[r2SCAN meta-GGA] W5Mo3 intermetallic in P4/mmm, neutral Mo vacancy (V_Mo) (site 2 of 2), 32-site supercell: average outward breathing displacement of the defect's nearest neighbours = -0.025 Å, maximum change in position of a host atom = 0.038 Å
[r2SCAN meta-GGA] hafnium titanium aluminum carbide (HfTi4Al2C3) in R-3m, neutral Al on the C site (Al_C) (next to 6 Ti), 40-site supercell: average outward breathing displacement of the defect's nearest neighbours = 0.244 Å, maximum change in position of a host atom = 0.244 Å
[r2SCAN+D3(BJ)] titanium platinum telluride (TiPt3Te8) in P-3m1, neutral Te vacancy (V_Te) (site 1 of 4), 36-site supercell: average outward breathing displacement of the defect's nearest neighbours = 0.050 Å, maximum change in position of a host atom = 0.117 Å
[r2SCAN meta-GGA] Ti3MnRh2 in P4/mmm, neutral Ti vacancy (8-fold site), 24-atom cell: average outward breathing displacement of the defect's nearest neighbours = -0.012 Å, maximum change in position of a host atom = 0.060 Å
[GGA-PBEsol] iron cobalt arsenide (FeCoAs4) in P2/m, neutral As vacancy (V_As) (next to 1 As, 2 Co and 1 Fe), 24-site supercell: average outward breathing displacement of the defect's nearest neighbours = 0.141 Å, maximum change in position of a host atom = 0.325 Å
[GGA-PBEsol] Ti2MoCo6Ni3 intermetallic in R3m, neutral Ni on the Co site (Ni_Co) (next to 6 Co, 1 Mo, 2 Ni and 3 Ti), 36-site supercell: average outward breathing displacement of the defect's nearest neighbours = 0.008 Å, maximum change in position of a host atom = 0.027 Å
[r2SCAN meta-GGA] strontium iridium nitride (Sr2IrN2) in I4/mmm, neutral N vacancy (V_N), 25-site supercell: average outward breathing displacement of the defect's nearest neighbours = -0.036 Å, maximum change in position of a host atom = 0.108 Å
[r2SCAN meta-GGA] Ca2Au3Ga4Al in P-4m2, neutral Ca vacancy, 30-atom cell: average outward breathing displacement of the defect's nearest neighbours = -0.008 Å, maximum change in position of a host atom = 0.109 Å
[r2SCAN meta-GGA] Hf3SiC in Cmcm, neutral Si vacancy (V_Si), 30-site supercell: average outward breathing displacement of the defect's nearest neighbours = -0.001 Å, maximum change in position of a host atom = 0.101 Å
[r2SCAN meta-GGA] indium bismuth telluride (In3BiTe4) in I4/mmm, neutral Bi on the Te site (Bi_Te) (next to 1 Bi and 5 In), 32-site supercell: average outward breathing displacement of the defect's nearest neighbours = -0.026 Å, maximum change in position of a host atom = 0.121 Å
[r2SCAN meta-GGA] Ca2Ir3Si in R-3m, neutral Ca vacancy, 24-atom cell: average outward breathing displacement of the defect's nearest neighbours = -0.032 Å, maximum change in position of a host atom = 0.449 Å
[r2SCAN meta-GGA] Y2NiZn7 in P-4m2, neutral Ni-on-Zn antisite (site 1 of 5), 30-atom cell: average outward breathing displacement of the defect's nearest neighbours = -0.060 Å, maximum change in position of a host atom = 0.141 Å